First-principles data

| compound | space group | functional | onset of direct absorption at 1 per μm [eV] | calculated onset above band gap [eV] | onset of direct absorption at 10 per μm [eV] | direct absorption at 589 nm [per μm] | efficiency of an ideal solar cell 0.5 μm thick by direct absorption [%] |
|---|---|---|---|---|---|---|---|
| Na2Ag3F8 | P-1 | r2SCAN shifted to the HSE06 gap | 2.80 | 0.08 | 3.03 | 0.00 | 6.5 |